{"formula": "ordered Sn₀.₅Si₀.₅O₂", "sg": "Cmmm, No. 65", "xc": "PBE+D3", "cell volume per atom [Å3/atom]": 10.3}
{"formula": "NaHHf₂O₅", "sg": "Cm, No. 8", "xc": "SevenNet-0 (machine-learned potential)", "cell volume per atom [Å3/atom]": 12.9}